Computed values

Crystal; System; Method; Remark; Result
gaseous AsI3; name: arsenic triiodide; binary-encounter-Bethe (BEB) theory on G0W0 levels//ωB97X-D3(BJ); not checked against measurements; "total electron-impact ionization cross section at 70 eV 20.5 Å²; total electron-impact ionization cross section at 100 eV 18.5 Å²; total electron-impact ionization cross section at 200 eV 13.2 Å²; total electron-impact ionization cross section at 500 eV 7.14 Å²; total electron-impact ionization cross section at 1000 eV 4.18 Å²"
surface reaction MoOCl3_ads → MoCl3_ads + O_ads on Mo(110) with 10.7 × 10¹⁴ cm⁻² of preadsorbed CO; cell cross-section 1.12 nm^2; harmonic transition-state theory on RPBE//rev-vdW-DF2; "the saddle has no imaginary mode on a rigid slab; an earlier saddle may be higher; may be too fast, as any rise to the separated fragments isn't counted"; log10 of the reaction probability per collision from the gas (300 °C, if the layer doesn't block it) -34.4